Simulation summary

compound, system, method, remark, ruthenium–hydrogen bond length [Å], length of the shortest ruthenium–ruthenium bond [Å], max. Ru-Ru bond distance [Å], Ru–C bond length to the adsorbate [Å]
"H-covered Ru(0001) (θ = 1 ML, fcc sites)", "surface Ru atom (bonded to 3 H and 9 Ru, and to C of the adsorbate; 0.3 Å above the adsorbate-free surface's top heavy atom) beside intact adsorbed CF3, surface coverage 0.99 nm⁻²", r2SCAN+rVV10, "at best metastable, as a reacted form is lower", 1.79, 2.74, 2.86, 2.14